With rigid-ion Morse (force field), we obtain for TiGeSi2O8 (space group Immm) (under biaxial strain of +0.8% in the (001) plane) an energy relative to the unstrained cell of 2.411 meV/atom and a mean in-plane stress, positive in tension of 5.220 GPa. Calculations on In3GaS3Se3 (space group R3) (-2% biaxial strain in the (0001) plane) with r2SCAN meta-GGA yield an energy relative to the unstrained cell of 8.923 meV/atom and a mean in-plane stress, positive in tension of -3.174 GPa.